With B2GP-PLYP-D3(BJ)//ωB97X-D3(BJ), we obtain for the electron-attachment-induced cleavage of vapor-phase InH2Cl into neutral InHCl and the atomic hydrogen anion (remark: not checked against measurements) a thermochemical onset at 0 K of 2.31 eV.